First-principles data

In2Sn2S5 [C2/m] by r2SCAN+rVV10 → nearest-neighbour bond length d(In–S) 2.37 Å, nearest-neighbour bond length d(Sn–S) 2.64 Å
C₈H₈Cl₂CuNO₂ [#2] by r2SCAN+rVV10 → nearest-neighbour bond length d(Cu–Cl) 2.22 Å